| formula | space group | theory | mean distance from Tl to its 8 nearest neighbours [Å] | mean distance from K to its 8 nearest neighbours [Å] |
|---|---|---|---|---|
| BrCl3KPdTl | Pm, no. 6 | HSE06 | 3.388 | 3.335 |